* manganese(II) antimonate (space group P321, No. 150): r2SCAN+U D_calc 6.13 g/cm3, energy above the convex hull of competing phases -39 meV atom⁻¹
* AgRbCl2 (space group P4/nmm, No. 129): r2SCAN+rVV10 net magnetization 0.00 μ_B/atom
* Rb2CuMnCl6 (space group I4/mmm): r2SCAN+rVV10 maximum magnetic moment on an individual atom 4.11 Bohr magnetons, magnetization 0.20 T, magnitude of the spin polarisation P at the Fermi energy 100 %, energy by which FM order is favored over the best competing order 17.5 meV per magnetic atom
* AuPtNi4 (space group P4/mmm, No. 123): DFT-r2SCAN (remark: the magnetic order is undecided) maximum magnetic moment on an individual atom 0.89 Bohr magnetons, magnetization 0.51 T, magnitude of the spin polarisation P at the Fermi energy 60 %, energy by which FM order is favored over the best competing order 0.0 meV per magnetic atom